compound  system  method  remark  result
Al2O3 on Si(001)  O vacancy (charge +2; 3.8 Å into the amorphous Al2O3 from the interface; nearest its centre are Al at 2.0 Å, O at 2.0 Å and O at 2.4 Å) in a stack  PBEsol on HSE06 geometries  atoms' shifts narrowly missed their lab check; one small model of the interface; includes a wider rearrangement of the stack; an unsure alignment  defect-induced initial-state Al 2p CLS of a single atom at 2.0 Å from the centre of the defect 0.71 eV; defect-induced initial-state O 1s CLS of a single atom at 2.0 Å from the centre of the defect 0.74 eV; defect-induced initial-state O 1s CLS of a single atom at 2.4 Å from the centre of the defect 0.70 eV; defect-induced O 1s core-level binding energy shift (initial-state approximation, single atom at 2.7 Å from the defect centre, lower-valued of 2 groups there) 0.14 eV; defect-induced chemical shift of the oxygen 1s binding energy (initial state, one atom, higher-valued of 2 environments at 2.7 Å from the defect centre) 1.19 eV; defect-induced initial-state O 1s CLS of a single atom at 2.8 Å from the centre of the defect 0.37 eV
amorphous Al2O3 on amorphous In3GaZn2O8  O vacancy with added 2 F (charge 0; 0.7 Å into the amorphous In3GaZn2O8 from the interface; nearest its centre are F at 1.2 Å, F at 1.2 Å and Al at 1.5 Å) in a stack  PBEsol on HSE06 geometries  atoms' shifts narrowly missed their lab check; one small model of the interface  defect-induced initial-state Al 2p CLS of a single atom at 1.5 Å from the centre of the defect 0.26 eV; defect-induced initial-state O 1s CLS of a single atom at 2.4 Å from the centre of the defect 0.69 eV; defect-induced initial-state Ga 2p CLS of a single atom at 2.4 Å from the centre of the defect 0.23 eV; defect-induced initial-state In 3d CLS of a single atom at 2.6 Å from the centre of the defect 0.11 eV; defect-induced initial-state O 1s CLS of a single atom at 2.7 Å from the centre of the defect -0.32 eV; change in O 1s binding energy on introducing the defect (initial-state model, 2-atom average for the lower-valued of 2 kinds of site 2.9 Å from the defect centre) -0.57 eV
Al2O3 on InGaZnO4 (both amorphous)  O vacancy with added 2 Cl (charge 0; 0.4 Å into the amorphous InGaZnO4 from the interface; nearest its centre are Cl at 0.9 Å, Cl at 2.4 Å and Al at 2.5 Å) in a stack  PBEsol on HSE06 geometries  atoms' shifts narrowly missed their lab check; one small model of the interface; includes a wider rearrangement of the stack  defect-induced initial-state Al 2p CLS of a single atom at 2.5 Å from the centre of the defect 0.23 eV; defect-induced initial-state O 1s CLS of a single atom at 2.6 Å from the centre of the defect 0.64 eV; defect-induced initial-state Al 2p CLS of a single atom at 2.7 Å from the centre of the defect -0.06 eV; defect-induced initial-state O 1s CLS of a single atom at 2.8 Å from the centre of the defect 0.12 eV; defect-induced initial-state Al 2p CLS of a single atom at 2.9 Å from the centre of the defect 0.19 eV; defect-induced initial-state Al 2p CLS of a single atom at 3.3 Å from the centre of the defect -0.09 eV
amorphous Al2O3 sandwiched between Mo(110) electrodes with 6.2 additional O atoms/nm²  interstitial C (in the electrode's outer plane; nearest its centre are C at 0.0 Å, Mo at 2.0 Å and Mo at 2.0 Å) in a stack  PBEsol on r2SCAN geometries  atoms' shifts narrowly missed their lab check; one small model of the interface; the stack has a lower, rebuilt form; includes a wider rearrangement of the stack  defect-induced initial-state Al 2p CLS of a single atom at 3.4 Å from the centre of the defect -0.26 eV; defect-induced ΔEB(Mo 3d) (initial state, averaged over 2 atoms 3.5 Å from the defect center) -0.01 eV; defect-induced Mo 3d core-level binding energy shift (initial-state approximation, single atom at 3.6 Å from the defect centre, lower-valued of 2 groups there) -0.09 eV; defect-induced chemical shift of the molybdenum 3d binding energy (initial state, one atom, higher-valued of 2 environments at 3.6 Å from the defect centre) 0.03 eV; defect-induced initial-state O 1s CLS of a single atom at 3.6 Å from the centre of the defect -0.92 eV; defect-induced initial-state Al 2p CLS of a single atom at 3.8 Å from the centre of the defect -0.48 eV
monoclinic HfO2(001) slab confined between the (001) faces of two Ti3AlC electrodes  Si on Hf's site (2.9 Å into the monoclinic HfO2(001) from the electrode's outer plane; nearest its centre are Si at 0.0 Å, O at 1.6 Å and O at 1.6 Å) in a stack  PBEsol on r2SCAN geometries  atoms' shifts narrowly missed their lab check; one small model of the interface; the stack's own moments are left out  defect-induced initial-state Al 2p CLS of a single atom at 3.5 Å from the centre of the defect -0.01 eV; defect-induced initial-state Hf 4f CLS of a single atom at 3.6 Å from the centre of the defect 0.24 eV; defect-induced initial-state O 1s CLS of a single atom at 3.7 Å from the centre of the defect 0.03 eV
ZrO2 on Al2O3 (both amorphous)  O vacancy (charge 0; 2.0 Å into the amorphous Al2O3 from the interface; nearest its centre are Al at 1.6 Å, Al at 1.8 Å and Al at 2.2 Å) in a stack  PBEsol on HSE06 geometries  atoms' shifts narrowly missed their lab check; one small model of the interface  defect-induced initial-state Al 2p CLS of a single atom at 1.6 Å from the centre of the defect -0.30 eV; defect-induced initial-state Al 2p CLS of a single atom at 1.8 Å from the centre of the defect -0.24 eV; defect-induced initial-state Al 2p CLS of a single atom at 2.2 Å from the centre of the defect 0.06 eV; defect-induced initial-state O 1s CLS of a single atom at 2.3 Å from the centre of the defect 0.23 eV; defect-induced initial-state O 1s CLS of a single atom at 2.4 Å from the centre of the defect 0.53 eV; defect-induced initial-state Zr 3d CLS of a single atom at 2.4 Å from the centre of the defect -0.14 eV